Simulation summary

Crystal & System & Method & Remark & Result \\
\hline
amorphous 5:1:3 indium-gallium-zinc oxide & In atom (bonded to 5 O; 3.93 Å from the defect) at an O vacancy holding one H (charge -1; as H on metal; the missing O was bonded to 3 In and 1 Zn; nearest metals In at 2.0 Å, In at 2.0 Å, Zn at 2.3 Å, In at 2.5 Å and In at 3.7 Å) & HSE06 on r2SCAN geometries & such values missed their lab check, which had only other elements; a learned potential made the glass; it may ionize in a larger cell; metals trap two of the electrons, and in HSE06 such forms are almost never as stable as charge +1 & quadrupole coupling C_Q of ¹¹⁵In 269 MHz \\
amorphous 10:1:1 indium-gallium-zinc oxide & In atom (bonded to 4 O; to 5 O without the defect; 2.18 Å from the defect) at an O vacancy (charge 0; the missing O was bonded to 3 In and 1 Ga; nearest metals Ga at 1.5 Å, In at 2.2 Å, In at 2.2 Å, In at 2.8 Å and In at 3.6 Å) & LAK on r2SCAN geometries & such values missed their lab check, which had only other elements; a learned potential made the glass; the structure isn't a minimum in HSE06; includes a lasting rearrangement of the glass & quadrupole coupling C_Q of ¹¹⁵In 204 MHz \\
amorphous oxide of In and Ga in the atomic ratio 1:2 & In atom (bonded to 6 O; to 5 O without the defect; 3.65 Å from the defect) at an O vacancy holding one H (charge -1; as H on metal; the missing O was bonded to 1 In and 2 Ga; nearest metals Ga at 1.8 Å, In at 2.1 Å, Ga at 2.4 Å, In at 3.0 Å and Ga at 3.6 Å) & r2SCAN & such values missed their lab check, which had only other elements; a learned potential made the glass; it may ionize in a larger cell; metals trap two of the electrons, and in HSE06 such forms are almost never as stable as charge +1 & quadrupole coupling C_Q of ¹¹⁵In 306 MHz; field-gradient asymmetry η 0.33 \\
amorphous oxide of In and Ga in the atomic ratio 2:1 & In atom (bonded to 6 O; 3.77 Å from the defect) at an O vacancy (charge +2; the missing O was bonded to 2 In and 1 Ga; nearest metals Ga at 2.0 Å, In at 2.3 Å, In at 2.5 Å, Ga at 2.7 Å and In at 3.0 Å) & LAK on r2SCAN geometries & such values missed their lab check, which had only other elements; a learned potential made the glass & quadrupole coupling C_Q of ¹¹⁵In 278 MHz \\
amorphous 3:2:1 indium-gallium-zinc oxide & In atom (bonded to 6 O; 3.65 Å from the defect) at interstitial H (charge -1; as a hydroxyl; nearest metals Ga at 2.4 Å, In at 2.8 Å, Zn at 2.9 Å, Zn at 3.0 Å and Ga at 3.6 Å) & LAK on r2SCAN geometries & such values missed their lab check, which had only other elements; a learned potential made the glass; it may ionize in a larger cell; metals trap two of the electrons, and in HSE06 such forms are almost never as stable as charge +1; includes a lasting rearrangement of the glass & quadrupole coupling C_Q of ¹¹⁵In -134 MHz \\
amorphous 1:4:1 indium-gallium-zinc oxide & In atom (with a share of the trapped electrons; neighbours O at 2.22, 2.31, 2.32 and 2.45 Å; nearest metal In at 2.84 Å; 3.53 Å from the defect) at interstitial H (charge -1; as a hydroxyl; nearest metals Zn at 2.7 Å, In at 2.7 Å, In at 3.1 Å, Zn at 3.2 Å and Ga at 3.3 Å) & r2SCAN & such values missed their lab check, which had only other elements; a learned potential made the glass; metals trap two of the electrons, and in HSE06 such forms are almost never as stable as charge +1 & quadrupole coupling C_Q of ¹¹⁵In -328 MHz; field-gradient asymmetry η 0.55 \\
amorphous 2:1:1 indium-gallium-zinc oxide & In atom (bonded to 5 O; to 6 O without the defect; 3.65 Å from the defect) at an O vacancy (charge +2; the missing O was bonded to 1 In and 2 Ga; nearest metals Ga at 1.7 Å, Ga at 2.2 Å, In at 2.3 Å, Zn at 3.1 Å and In at 3.3 Å) & LAK on r2SCAN geometries & such values missed their lab check, which had only other elements; a learned potential made the glass; includes a lasting rearrangement of the glass & quadrupole coupling C_Q of ¹¹⁵In 332 MHz \\
amorphous 1:1:2 indium-gallium-zinc oxide & In atom (bonded to 6 O; 3.66 Å from the defect) at interstitial H (charge -1; as H on metal; nearest metals Zn at 1.7 Å, Zn at 1.8 Å, Zn at 2.8 Å, Zn at 3.0 Å and In at 3.0 Å) & HSE06 on r2SCAN geometries & such values missed their lab check, which had only other elements; a learned potential made the glass; usually not the lowest form at this charge & quadrupole coupling C_Q of ¹¹⁵In -273 MHz \\
amorphous oxide of In and Ga in the atomic ratio 1:1 & In atom (bonded to 6 O; 2.49 Å from the defect) at interstitial H (charge -1; as a hydroxyl; nearest metals In at 2.5 Å, In at 2.5 Å, In at 2.6 Å, In at 2.8 Å and Ga at 3.0 Å) & r2SCAN & such values missed their lab check, which had only other elements; a learned potential made the glass; metals trap two of the electrons, and in HSE06 such forms are almost never as stable as charge +1; includes a lasting rearrangement of the glass & quadrupole coupling C_Q of ¹¹⁵In -228 MHz; field-gradient asymmetry η 0.77 \\
am-In$_{2}$O$_{3}$ & In atom (bonded to 5 O; to 6 O without the defect; 2.38 Å from the defect) at an O vacancy (charge 0; the missing O was bonded to 4 In; nearest metals In at 1.9 Å, In at 2.0 Å, In at 2.4 Å, In at 2.5 Å and In at 3.6 Å) & LAK on r2SCAN geometries & such values missed their lab check, which had only other elements; a learned potential made the glass; it may ionize in a larger cell & quadrupole coupling C_Q of ¹¹⁵In 134 MHz \\
amorphous In-Zn oxide (In:Zn = 2:1) & In atom (bonded to 5 O at 2.13 to 2.22 Å), defect-free, quenched sample 3 & r2SCAN & such values missed their lab check, which had only other elements; a learned potential made the glass; the sign means little, as η is near 1 & quadrupole coupling C_Q of ¹¹⁵In -144 MHz; field-gradient asymmetry η 0.99 \\
amorphous In-Ga-Zn oxide (In:Ga:Zn = 3:1:1) & In atom (bonded to 4 O; 3.07 Å from the defect) at an O vacancy with one H 3.6 Å away (charge -1; as H on metal; the missing O was bonded to 3 In; the metals nearest to the vacant site are Ga at 1.7 Å, In at 1.7 Å, In at 2.3 Å, In at 3.1 Å and In at 3.1 Å) & r2SCAN & such values missed their lab check, which had only other elements; a learned potential made the glass; it may ionize in a larger cell; metals trap two of the electrons, and in HSE06 such forms are almost never as stable as charge +1 & quadrupole coupling C_Q of ¹¹⁵In 261 MHz; field-gradient asymmetry η 0.43 \\
amorphous oxide of In and Zn in the atomic ratio 1:2 & In atom (with a share of the trapped electrons; neighbours O at 2.08, 2.19 and 2.26 Å; nearest metal Zn at 2.62 Å; 3.16 Å from the defect) at interstitial H (charge -1; as a hydroxyl; nearest metals Zn at 2.4 Å, Zn at 2.5 Å, Zn at 2.5 Å, Zn at 2.5 Å and In at 3.1 Å) & LAK on r2SCAN geometries & such values missed their lab check, which had only other elements; a learned potential made the glass; it may ionize in a larger cell; metals trap two of the electrons, and in HSE06 such forms are almost never as stable as charge +1; includes a lasting rearrangement of the glass & quadrupole coupling C_Q of ¹¹⁵In -451 MHz; field-gradient asymmetry η 0.44 \\
amorphous 5:1:6 indium-gallium-zinc oxide & In atom (bonded to 5 O; 3.79 Å from the defect) at interstitial H (charge -1; as a hydroxyl; nearest metals Zn at 2.6 Å, In at 2.7 Å, Ga at 2.8 Å, Zn at 2.8 Å and In at 2.8 Å) & LAK on r2SCAN geometries & such values missed their lab check, which had only other elements; a learned potential made the glass; it may ionize in a larger cell; metals trap two of the electrons, and in HSE06 such forms are almost never as stable as charge +1 & quadrupole coupling C_Q of ¹¹⁵In -261 MHz \\
amorphous In-Zn oxide (In:Zn = 5:1) & In atom (neighbours O at 2.16, 2.16, 2.17, 2.20 and 2.22 Å; H at 1.85 Å; nearest metal Zn at 3.08 Å; 1.85 Å from the defect) at interstitial H (charge -1; as H on metal; nearest metals In at 1.9 Å, In at 1.9 Å, In at 3.1 Å, In at 3.3 Å and Zn at 3.4 Å) & LAK on r2SCAN geometries & such values missed their lab check, which had only other elements; a learned potential made the glass; usually not the lowest form at this charge; the sign means little, as η is near 1 & quadrupole coupling C_Q of ¹¹⁵In -117 MHz; field-gradient asymmetry η 0.94 \\
melt-quenched amorphous InGaZnO$_{4}$ (quench rate 3 K/ps) & In atom (bonded to 5 O; 3.98 Å from the defect) at an O vacancy with one H 2.1 Å away (charge -1; as H on metal; the missing O was bonded to 2 In, 1 Ga and 1 Zn; the metals nearest to the vacant site are In at 1.3 Å, In at 2.1 Å, Ga at 2.3 Å, Zn at 2.7 Å and Ga at 3.4 Å) & r2SCAN & such values missed their lab check, which had only other elements; a learned potential made the glass; metals trap two of the electrons, and in HSE06 such forms are almost never as stable as charge +1 & quadrupole coupling C_Q of ¹¹⁵In 362 MHz; field-gradient asymmetry η 0.41 \\
amorphous In-Ga-Zn oxide (In:Ga:Zn = 4:1:1) & In atom (bonded to 6 O at 2.08 to 2.27 Å), defect-free, quenched sample 6 & r2SCAN & such values missed their lab check, which had only other elements; a learned potential made the glass & quadrupole coupling C_Q of ¹¹⁵In -124 MHz; field-gradient asymmetry η 0.57 \\
amorphous In-Ga-Zn oxide (In:Ga:Zn = 2:1:3) & In atom (bonded to 5 O; 3.93 Å from the defect) at an O vacancy (charge 0; the missing O was bonded to 3 In and 1 Zn; nearest metals Zn at 1.9 Å, In at 1.9 Å, In at 2.1 Å, In at 2.3 Å and Ga at 3.3 Å) & HSE06 on r2SCAN geometries & such values missed their lab check, which had only other elements; a learned potential made the glass & quadrupole coupling C_Q of ¹¹⁵In 261 MHz \\
amorphous In-Ga-Zn oxide (In:Ga:Zn = 1:2:1) & In atom (bonded to 5 O; 3.38 Å from the defect) at interstitial H (charge -1; as a hydroxyl; nearest metals Ga at 2.4 Å, Ga at 2.4 Å, In at 2.8 Å, Ga at 2.9 Å and Ga at 3.0 Å) & r2SCAN & such values missed their lab check, which had only other elements; a learned potential made the glass; it may ionize in a larger cell; metals trap two of the electrons, and in HSE06 such forms are almost never as stable as charge +1; includes a lasting rearrangement of the glass & quadrupole coupling C_Q of ¹¹⁵In -297 MHz; field-gradient asymmetry η 0.59 \\
amorphous oxide of In and Ga in the atomic ratio 3:1 & In atom (bonded to 5 O; 2.49 Å from the defect) at interstitial H (charge -1; as a hydroxyl; nearest metals In at 2.5 Å, In at 2.5 Å, In at 2.6 Å, In at 2.8 Å and In at 3.2 Å) & r2SCAN & such values missed their lab check, which had only other elements; a learned potential made the glass; metals trap two of the electrons, and in HSE06 such forms are almost never as stable as charge +1; includes a lasting rearrangement of the glass & quadrupole coupling C_Q of ¹¹⁵In 330 MHz; field-gradient asymmetry η 0.72 \\
amorphous 3:1:2 indium-gallium-zinc oxide & In atom (bonded to 6 O; 2.58 Å from the defect) at an O vacancy with one H 2.1 Å away (charge -1; as H on metal; the missing O was bonded to 3 In; the metals nearest to the vacant site are In at 1.8 Å, In at 2.1 Å, In at 2.5 Å, In at 3.7 Å and In at 3.7 Å) & HSE06 on r2SCAN geometries & such values missed their lab check, which had only other elements; a learned potential made the glass; the structure isn't a minimum in HSE06; it may ionize in a larger cell; metals trap two of the electrons, and in HSE06 such forms are almost never as stable as charge +1 & quadrupole coupling C_Q of ¹¹⁵In -287 MHz \\
amorphous oxide of In and Zn in the atomic ratio 1:1 & In atom (bonded to 5 O at 2.02 to 2.29 Å), defect-free, quenched sample 5 & r2SCAN & such values missed their lab check, which had only other elements; a learned potential made the glass & quadrupole coupling C_Q of ¹¹⁵In -299 MHz; field-gradient asymmetry η 0.18 \\
amorphous In-Ga-Zn oxide (In:Ga:Zn = 2:1:2) & In atom (bonded to 5 O; 2.57 Å from the defect) at an O vacancy holding two H (charge +2; as one H on metal and a hydroxyl; the missing O was bonded to 3 In and 1 Zn; nearest metals Zn at 1.9 Å, In at 2.1 Å, In at 2.2 Å, Ga at 3.7 Å and In at 3.8 Å) & r2SCAN & such values missed their lab check, which had only other elements; a learned potential made the glass & quadrupole coupling C_Q of ¹¹⁵In -192 MHz; field-gradient asymmetry η 0.40 \\
amorphous 2:3:1 indium-gallium-zinc oxide & In atom (bonded to 5 O; 3.37 Å from the defect) at interstitial H (charge -1; as H on metal; nearest metals Ga at 1.7 Å, In at 1.9 Å, Ga at 2.8 Å, Ga at 3.0 Å and Ga at 3.0 Å) & LAK on r2SCAN geometries & such values missed their lab check, which had only other elements; a learned potential made the glass; usually not the lowest form at this charge & quadrupole coupling C_Q of ¹¹⁵In 315 MHz \\